Task: estimate the SG4 result for Rb2KTeH [P4/mmm, No. 123] (under uniaxial strain of +2% in the [100] direction) (remark: without LO-TO splitting).
Answer: ω_max(Γ) 684 cm-1

Task: estimate the Stillinger-Weber (force field) result for CdZn3S3Te [P3m1] (+1.5% uniaxial strain along [1-100]) (remark: without LO-TO splitting).
Answer: ω_max(Γ) 441 cm-1

Q: What does r2SCAN+D3(BJ) give for BSeCl [Amm2, No. 38] (+2% axial strain along [010] at fixed cross-section) (remark: without LO-TO splitting)?
A: The ω_max(Γ) is 991 cm-1.

Q: What does EAM (force field) give for TaWMo3 [I4mm, No. 107] (remark: without LO-TO splitting)?
A: The ω_max(Γ) is 220 cm-1.

Q: What does DFT-PBEsol give for TaFeIr2 [I-4m2] (remark: not the ground state; without LO-TO splitting)?
A: The ω_max(Γ) is 199 cm-1.

Q: What does r2SCAN+D3(BJ)-ATM give for Ba2AgCuTe2F2 [P-4m2] (remark: without LO-TO splitting)?
A: The ω_max(Γ) is 249 cm-1.

Task: estimate the revPBE0 result for LaAuO2 [R-3m, No. 166] (remark: without LO-TO splitting).
Answer: ω_max(Γ) 631 cm-1

Task: estimate the hybrid DFT (HSE06) result for CdHgS2 [P-4m2, No. 115] (at p = 4 GPa) (remark: without LO-TO splitting).
Answer: ω_max(Γ) 306 cm-1

Q: What does hybrid DFT (HSE06) give for KSeO2Cl [P2_1/m, No. 11] (remark: without LO-TO splitting)?
A: The ω_max(Γ) is 940 cm-1.

Q: What does PET-OMat-S (machine-learned potential) give for Mo6RuAg [Pm-3, No. 200] (remark: without LO-TO splitting)?
A: The ω_max(Γ) is 248 cm-1.

Q: What does DFT-PBEsol give for Li2RaGeSe4 [I-42m] (-0.8% biaxial strain in the (001) plane) (remark: without LO-TO splitting)?
A: The ω_max(Γ) is 309 cm-1.

Task: estimate the DFT (r2SCAN) result for Sr2SiF8 [C2/m, No. 12] (+3% axial strain along [001] at fixed cross-section) (remark: without LO-TO splitting).
Answer: ω_max(Γ) 794 cm-1

Q: What does PET-OMat-S (machine-learned potential) give for Sc2AgAl [P4/mmm, No. 123] (remark: without LO-TO splitting)?
A: The ω_max(Γ) is 277 cm-1.

Task: estimate the DFT (r2SCAN) result for TaNb3AsN3 [Pmm2, No. 25] (remark: without LO-TO splitting).
Answer: ω_max(Γ) 564 cm-1

Task: estimate the DFT (r2SCAN) result for InGa2Sb3 [I-4m2] (remark: without LO-TO splitting).
Answer: ω_max(Γ) 216 cm-1

Q: What does DFT-PBEsol give for AlGa2P2Sb [Cm, No. 8] (+1% (100) biaxial strain) (remark: without LO-TO splitting)?
A: The ω_max(Γ) is 418 cm-1.

Q: What does DFT (r2SCAN) give for Mg2BeS3 [Cc, No. 9] (remark: without LO-TO splitting)?
A: The ω_max(Γ) is 504 cm-1.

Task: estimate the DFT-PBEsol result for NaGeCl3 [R3c] (+0.75% biaxial strain in the (0001) plane) (remark: without LO-TO splitting).
Answer: ω_max(Γ) 290 cm-1

Task: estimate the PET-OMAD-S (machine-learned potential) result for TiTaGe2 [Pmmm, No. 47] (remark: without LO-TO splitting).
Answer: ω_max(Γ) 246 cm-1

Task: estimate the PET-OMAD-S (machine-learned potential) result for BaAgAuSe2 [Cmme, No. 67] (remark: without LO-TO splitting).
Answer: ω_max(Γ) 229 cm-1

Q: What does DFT (r2SCAN) give for Au3Hg2In3Te8 [P-4, No. 81] (at the lattice parameters of Ag3Hg2In3Te8) (remark: without LO-TO splitting)?
A: The ω_max(Γ) is 161 cm-1.

Q: What does DFT-PBEsol give for Ca2AuZn3 [R-3m, No. 166] (remark: without LO-TO splitting)?
A: The ω_max(Γ) is 206 cm-1.

Task: estimate the PET-MAD-S 1.6 (machine-learned potential) result for BeHgPb2As4 [I-42m, No. 121] (remark: without LO-TO splitting).
Answer: ω_max(Γ) 482 cm-1

Task: estimate the DFT-PBEsol result for Ba4BiTe2Br [I4/mmm, No. 139] (remark: without LO-TO splitting).
Answer: ω_max(Γ) 105 cm-1